Calculated properties

r2SCAN predicts that Al1 Fe1 S7 Tb3 (space group P6<sub>3</sub>) has an electrons per atom (filled shells, Tb 5d) of 1.8, an electrons per atom (filled shells, Fe 3d) of 6.4, a band centre from the valence band top (filled shells, Fe 3d) of -3.24 eV, an electrons per atom (filled shells, Al 3p) of 1.6, an electrons per atom (filled shells, S 3p) of 4.8 and a band centre from the valence band top (filled shells, S 3p) of -3.31 eV.
r2SCAN gives Hf1 Mg1 Sc2 (space group R-3m) a shear modulus of 36.0 GPa, a Young's modulus of 90.3 GPa, a Poisson ratio of 0.25, a density of 5.13 g/cm³, a hydrostatic bulk modulus of 61.2 GPa and a universal anisotropy index of 1.9.